| compound | case | theory | remark | E_B(Ru 3d5/2) (E_F = 0, calibrated to one experimental line) [eV] | Ru 3d5/2 BE shift from the substrate signal [eV] | Ru 3d5/2 CLS in the initial-state approximation, relative to the substrate peak [eV] | final-state relaxation term in BE(Ru 3d5/2) − BE(substrate Ru 3d5/2) [eV] |
|---|---|---|---|---|---|---|---|
| clean Ru(0001) | surface Ru atom (bonded to 9 Ru, and to Hf of the adsorbate; 0.1 Å below the adsorbate-free surface's top heavy atom) beside intact adsorbed Hf(OtBu)4, adsorbate coverage of 0.63 per nm² | r²SCAN ΔSCF on r²SCAN+rVV10 geometries | its lab check passed, but had no case like this | 279.50 | -0.49 | -0.54 | 0.05 |